First-principles data

* AsGa$_{2}$AlN$_{4}$ (Pm): PBEsol (remark: doubtful) hole conductivity effective mass (directional harmonic mean) 0.891 m0